Calculated properties

DFT-r2SCAN run on Hf3VO8 (space group Immm) (remark: doubtful: the cell and its end members may not have kept one structure) finished: alloy formation enthalpy from the P42/mnm parent compounds VO2 and HfO2 = 55.43 meV/atom